DFT results

| Compound | Space group | Functional | Shear modulus G [GPa] | E [GPa] |
|---|---|---|---|---|
| Hf5Si3B | P6_3/mcm | GGA-PBEsol | 110 | 269 |
| Rb4SnO4 | P-43n | r²SCAN | 13 | 36 |
| Nd(OH)2F | P2_1/m | r2SCAN+rVV10 | 31 | 81 |
| FeB2 | Pmmn | GGA-PBEsol | 153 | 391 |
| Tl3VO4 | P6_3 | r2SCAN+rVV10 | 11 | 27 |
| In3SbO6 | R-3 | r²SCAN | 48 | 131 |
| InGeSe | R-3m | r2SCAN+rVV10 | 20 | 51 |